Simulation summary

rev-vdW-DF2 run on O* on Rh(211) with 5.6 pre-adsorbed C* per nm², 1.07 nm² surface supercell (remark: the surface itself rearranges; the layer has a lower arrangement that the search missed) finished: nearest surface Rh distance from adsorbate O = 1.99 Å